First-principles data

Cl/Si(100)-(2×1) with Cl-Si-Si-Cl dimers, etch step (*Si)2SiCl2 + H2O(g) → (*Si)SiCl2(OH) + *SiH (H2O breaking the Si-Si back bond; once the site has reacted with 1 Cl2), in-plane cell area of 1.18 nm²; HSE06-D3(BJ)//r2SCAN+rVV10 with a CCSD(T) cluster correction (remark: r2SCAN+rVV10 missed its lab check on barriers; includes the strain of a crowded layer); activation energy from the adsorbed state 0.44 eV; barrier height relative to the separated reactants 0.31 eV; backward activation energy Ea,b 1.89 eV; overall reaction barrier, taken as the greatest climb from any state to one after it 0.44 eV
methylated amorphous SiO2 (a model of SiOCH), with 2.8 Si-CH3 and 1.4 OH per nm², reaction AlH3(NMe3) → AlH3* + NMe3 (AlH3(NMe3) = trihydrido(trimethylamine)aluminium), 1.45 nm² cell; HSE06-D3(BJ)//r2SCAN+rVV10 (remark: r2SCAN+rVV10 missed its lab check on barriers; one patch of a glass that a learned potential made; the saddle may be that of another motion; the slab may have a lower form); activation barrier from the adsorbed state 0.89 eV; TS energy relative to separated reactants 0.02 eV